Simulation summary

PBEsol on HSE06 geometries gives a substitutional Ga atom (Ga_C) in carbon (Fd-3m) (charge 0, spin 1/2, about C3v symmetry, nucleus: C with 4 C at 1.52 to 1.55 Å, 5.29 Å from the atom with the most spin, mean of 3 alike) an A_iso(¹³C) of 2.34 MHz, a ¹³C anisotropic hyperfine parameter b (A∥ = a + 2b) of 1.29 MHz and a net spin within the atom's Voronoi cell of 0.009 electrons.
PBEsol on HSE06 geometries predicts that the complex formed by a Cl dopant on a C site and a P dopant on a Si site (Cl_C–P_Si) in 4H-silicon carbide (4H polytype, charge -1, spin 1/2, on the hexagonal site of C and the quasi-cubic site of Si, about C1 symmetry, nucleus: C with 4 Si at 1.83 to 1.89 Å, 1.83 Å from the atom with the most spin) has an A_iso(¹³C) of 24.1 MHz, a ¹³C anisotropic hyperfine parameter b (A∥ = a + 2b) of 2.26 MHz and a net spin within the atom's Voronoi cell of 0.031 electrons.
DD-PBE0 on HSE06 geometries predicts that the complex formed by a C dopant on a N site and a N vacancy (C_N–V_N) in cubic boron nitride (charge +1, spin 1/2, about Cs symmetry, nucleus: C with 4 B at 1.49 to 1.62 Å, part of the defect, 4.1 Å from the atom with the most spin) has an A_iso(¹³C) of 0.64 MHz, a ¹³C anisotropic hyperfine parameter b (A∥ = a + 2b) of 4.51 MHz and a net spin within the atom's Voronoi cell of 0.030 electrons.